First-principles data

Crystal, Case, Functional, Remark, Reaction enthalpy at 298 K [eV]
reaction Ir(CH2CHCHCH2)Cp(g) + 9 HCOOH(g) → Ir(s) + 18 CO(g) + 29/2 H2(g), -, CCSD(T) with measured sublimation enthalpies, -, 11.63
reaction 2/3 Ru3(CO)12(g) + 9 SiH2Cl2(g) → Ru2Si3(s) + 6 SiHCl3(g) + 8 CO(g) + 6 H2(g), -, ωB97M-V with measured sublimation enthalpies and rev-vdW-DF2's formation energy of the solid, this method missed its lab check, -0.94
balanced reaction Mo(PF3)6(g) + 6 N2O(g) ⟶ Mo(s) + 6 N2(g) + 6 POF3(g), -, ωB97M(2) with measured sublimation enthalpies, the same calculation in ωB97M-V missed its lab check, -20.05
reaction Ru(tmm)(CO)3(g) → Ru(s) + 2 C2H2(g) + 3 CO(g) + H2(g), tmm: trimethylenemethane, CCSD(T) with measured sublimation enthalpies, -, 5.39
the reaction Rh(CH2CHCHCH2)Cp(g) + 9/2 N2H4(g) → Rh(s) + 9 HCN(g) + 10 H2(g), -, ωB97M(2) with measured sublimation enthalpies, the same calculation in ωB97M-V missed its lab check, 5.83
reaction Ru(Me-amd)2(CO)2(g) + 3 [Al(N(CH3)2)3]2(g) → RuAl6(s) + 2 CH3CHNCH3(g) + 9 HN(CH3)2(g) + 9 CH3NCH2(g) + CH2NH(g) + HCN(g) + 2 CO(g), "Me-amd: N,N'-dimethylacetamidinate", ωB97M(2) with measured sublimation enthalpies and rev-vdW-DF2's formation energy of the solid, the same calculation in ωB97M-V missed its lab check, 23.40
the reaction TiF4(g) + 8 SiH3Cl(g) → TiSi2(s) + 4 SiCl2(g) + 2 SiF2(g) + 12 H2(g), -, ωB97M(2) with measured sublimation enthalpies and rev-vdW-DF2's formation energy of the solid, the same calculation in ωB97M-V missed its lab check, 6.66
reaction Ti(C6H6)2(g) + 3/2 [Al(N(CH3)2)3]2(g) → Al3Ti(s) + 2 C6H6(g) + 9 CH3NCH2(g) + 9/2 H2(g), -, ωB97M-V with measured sublimation enthalpies and rev-vdW-DF2's formation energy of the solid, this method missed its lab check, 13.55